Computed values

compound; symmetry; system; method; result
ordered Ga0.4Al0.6P (11-20); R3m; film thickness 3.9 Å; DFT (r2SCAN); calculated band gap Eg 2.45 eV
Pt8In (100); I4/mmm; film thickness 8.4 Å; DFT (r2SCAN); "mean nearest-neighbour distance 2.705 Å; extent of the slab's atomic coordinates along the surface normal 6.917 Å; shortest interatomic distance 2.690 Å"